Computed values

Task: estimate the r2SCAN meta-GGA result for Pt6LaGe3Si (P-6m2).
Answer: C11 262 GPa, C12 176 GPa, C13 138 GPa, C33 251 GPa and C44 27.1 GPa

Q: What does r2SCAN meta-GGA give for Pd8Sb2As (C2/m)?
A: The C46 is 2.2 GPa.

Task: estimate the r2SCAN+U result for WVSr2O6 (C2/m).
Answer: C11 318 GPa, C12 97.8 GPa, C13 79.5 GPa, C22 325 GPa, C23 118 GPa and C33 325 GPa

Q: What does r2SCAN meta-GGA give for La5Sn2O12 (C2/m)?
A: The C44 is 43.6 GPa, the C55 is 50.7 GPa, the C66 is 43.7 GPa, the C15 is 4.3 GPa, the C25 is 2.4 GPa and the C35 is 0.8 GPa.